Q: What does r²SCAN give for KAuH3 (I4/mmm)?
A: The electron DOS effective mass is 2.5 mₑ, the Nc at room temperature is 1e+20 cm⁻³, the energy difference between the first and second conduction bands is 0.98 eV, the hole effective mass is 0.30 mₑ, the valence band DOS mass is 1.2 mₑ and the hole effective density of states (Nv) at room temperature is 3.3e+19 cm⁻³.

Q: What does r2SCAN+U give for SrFe2F6 (C2/m)?
A: The electron DOS effective mass is 0.62 mₑ, the Nc at room temperature is 1.2e+19 cm⁻³, the separation between the lowest conduction band and the next one of the same spin is 0.59 eV, the valence band DOS mass is 34 mₑ, the hole effective density of states (Nv) at room temperature is 4.9e+21 cm⁻³ and the energy separation to the next valence band of the same spin is 0.06 eV.